rhombohedral AgSbTi₂O₆ (No. 146), (0001) biaxial strain, ε∥ = -2.25%, ε⊥ = 0; PBE; harmonic average of the effective mass of holes over crystal directions: 1.479 mₑ; E_strain: 11.32 meV per atom; average in-plane stress (tensile positive): -5.855 GPa
trigonal Zr₂CN (No. 156); r²SCAN (remark: doubtful: it includes the strain energy of another functional's geometry); energy relative to the P3̄m1 ordering: -19.33 meV per atom
tetragonal Sc₂In₂As₃N (No. 139); PBEsol; lattice parameter along the a axis: 5.218 angstrom; lattice constant c: 11.42 angstrom; volumetric mass density: 5.965 g/cm3; mean nearest-neighbour (NN) spacing: 2.465 angstrom
rhombohedral Li₂Mg₄CoAu (No. 166), +1.2% strain applied along the [0001] axis; MACE-MPA-0 (machine-learned potential); volume: 17.1 Å^3/atom
cubic SrVO3 (Pm-3m), spins ferromagnetic; r²SCAN; average DOS within approximately ±0.4 eV of the Fermi level: 0.306 states/eV per atom; spin polarization near the Fermi level: 88.82 %
Ca3NAs (Pnma), +1.5% biaxial strain in the (010) plane; PBEsol; E_strain: 3.953 meV per atom; average in-plane stress (tensile positive): 2.015 GPa
tetragonal MgI₂ (No. 137); rVV10; elastic modulus C33: 18.57 GPa; elastic modulus C44: 7.87 GPa; Poisson's ratio (Hill): 0.319
cubic PbZrO₃ (No. 221), at the lattice parameters of PbTiO₃; HSE06; calculated Eg: 3.45 eV
GaAlAsSb (R3m), +1% biaxial strain in the (0001) plane; PBE+D3(BJ); E_strain: 2.029 meV per atom; average in-plane stress (tensile positive): 1.210 GPa
Na3AgO (Pm-3m); LDA (remark: doubtful: the gap is so narrow that the bands may be inverted); harmonic average of the effective mass of holes over crystal directions: 0.285 mₑ
ZrSn₃S₈, free-standing 2D crystal, uniaxial ΔL/L0 = +1.5% along the in-plane direction orthogonal to a shortest lattice vector; MACE-MPA-0 (machine-learned potential); E_strain: 1.749 meV per atom; uniaxial stress as force per unit width (positive for tension): 0.920 N/m
Sn2Si4C5Ge (P3m1); optB88-vdW; average DOS within approximately ±0.4 eV of the Fermi level: 0.117 states/eV per atom
LiGaSSe, free-standing 2D crystal, at the lattice parameters of InGaSSe; r²SCAN+D3(BJ); calculated smallest direct gap: 0.481 eV
fluorite-type CoSi2 (Fm-3m); PBEsol; lattice parameter along the a axis: 5.313 angstrom; volumetric mass density: 5.098 g/cm3; mean nearest-neighbour (NN) spacing: 2.301 angstrom; distance from silicon to the closest atom in its first coordination shell: 2.301 angstrom; distance from silicon to the furthest atom in its first coordination sphere: 2.301 angstrom; vs measured: a = 5.365 Å (300 K), density 4.92 g/cm³ (CaF2 type)
Zn5C2Te (P-62m); r²SCAN; calculated smallest direct gap: 0.810 eV
InAlN2 (P3m1), +0.5% biaxial strain in the (0001) plane; PBE; lowest zone-centre optic mode frequency (negative when imaginary): 145.4 cm^-1